Calculated properties

compound	symmetry	method	remark	E$_{form}$ [eV atom⁻¹]	lab value
Pt$_{2}$TaSe$_{4}$Te$_{2}$	C2/m	DFT-HSE06	doubtful: it includes the strain energy of another functional's geometry	-0.39	-
Al$_{4}$InSbP$_{4}$	Cm	DFT-PBEsol	-	-0.39	-
Cs2SrZn2S4	C2/m	WC	-	-1.43	-
MgSO$_{4}$	Pmn2$_{1}$	DFT-r2SCAN	-	-2.15	MgSO4 (orthorhombic): formation enthalpy = -2.2195 eV/atom (298 K)
Fr2PI3Br2	Cm	r²SCAN+D3(BJ)-ATM	-	-1.21	-
Sn2Ge3C	Cm	DFT-r2SCAN	-	0.34	-
ZrYGe	P4/nmm	DFT-HSE06	-	-0.83	-
AsScSeTe$_{2}$	R$\bar{3}$m	DFT (LDA)	doubtful: it includes the strain energy of another functional's geometry	-0.68	-
CsZnInBr5Cl	P1	revTPSS	doubtful: it includes the strain energy of another functional's geometry	-1.20	-
GaIn$_{3}$P$_{4}$	Pmm2	WC	-	-0.23	-
Zr4Sn2CN	P-3m1	DFT-r2SCAN	-	-1.07	-
CuAg	P4/mmm	DFT-HSE06	-	0.08	-
Co2RuSn	Fm-3m	rMS-RPBEl	-	0.07	-
KF3	R-3m	DFT-HSE06	-	-1.34	-
CoFeVSi	F$\bar{4}$3m	AM05	-	-0.56	-
Sr$_{3}$BaO$_{4}$	Cmmm	DFT-HSE06	-	-2.69	-
SnPbMg$_{2}$Se$_{4}$	Pmm2	DFT-HSE06	-	-0.90	-
SrN3F	P21/m	r²SCAN+D3(BJ)	-	-1.45	-
W$_{3}$MoO$_{12}$	P1	BEEF-vdW	-	-2.11	-
ZnMo$_{2}$Ti$_{3}$	Cmmm	MACE-MPA-0 (machine-learned potential)	-	-0.17	-
Lu$_{6}$N$_{3}$S$_{2}$O	C2/m	DFT-r2SCAN	-	-2.19	-
AgTi$_{4}$	I4/mmm	rMS-RPBEl	-	-0.02	-
AlZnFe$_{3}$Ca	P2/m	PET-OMat-S (machine-learned potential)	-	-0.06	-
CdAu$_{3}$	Pm$\bar{3}$m	RPA@r²SCAN	-	-0.17	-
CsRbK2ZnAs2	R3m	DFT-PBEsol	-	-0.42	-
Pt$_{8}$Mn	I4/mmm	DFT (LDA)	doubtful: it includes the strain energy of another functional's geometry	-0.10	-
MnBaAs	P4/nmm	DFT (LDA)	doubtful: it includes the strain energy of another functional's geometry	-0.50	-
NiBa$_{2}$SbO$_{6}$	Fm$\bar{3}$m	TPSS	-	-1.94	-
PdCs$_{2}$Te$_{2}$	Immm	PET-OMAD-S (machine-learned potential)	-	-0.81	-
Pd$_{5}$Mn	P$\bar{6}$2m	SevenNet-0 (machine-learned potential)	not the ground state	-0.14	-
NaLi2Se2S7	Imm2	MACE-MPA-0 (machine-learned potential)	doubtful: it relaxed to a cell whose proportions differ from the given one's by over 8%	-0.37	-
AlIrBe$_{4}$	F$\bar{4}$3m	DFT (LDA)	-	-0.59	-